Ga0.47In0.29Sn0.24Ox glass by r2SCAN+rVV10 (remark: a learned potential made the glass) -> cv (harmonic, 100 K) 0.174 J/(g K), cv (harmonic, 150 K) 0.258 J/(g K), cv (harmonic, 200 K) 0.325 J/(g K), cv (harmonic, 250 K) 0.375 J/(g K), cv (harmonic, 300 K) 0.411 J/(g K), cv (harmonic, 400 K) 0.458 J/(g K)